Calculations on Zn3AgCu2Sr3 (P-62c, #190) with r²SCAN (remark: doubtful: the cell and its end members may not have kept one structure) yield an alloy formation enthalpy from the P-62m parent compounds SrAgZn and SrCuZn of -1.249 meV atom⁻¹.